Computed values

zinc telluride (space group F-43m, no. 216), (100) cleavage, interlayer spacing 1.53 Å at the cut, Zn termination on one face and Te on the other by DFT (r2SCAN) (remark: not checked against measurements; may depend on the slab's thickness) → unrelaxed cleavage energy (total for both faces) 2.75 J/m2, unrelaxed cleavage energy per broken bond 1.60 eV
IrAl3 (space group P63/mmc, no. 194), (10-10) cleavage, Na3As-type structure, cleaved through a shared atomic plane, Al-terminated on both sides by RPBE on rescaled r2SCAN geometries (remark: not checked against measurements; this cut was chosen for its relaxed work, and a flat one may break fewer bonds) → unrelaxed cleavage energy (total for both faces) 2.17 J/m2, peak cohesive stress in unrelaxed cleavage, approximated by the stress at r2SCAN's peak-stress opening 17.4 GPa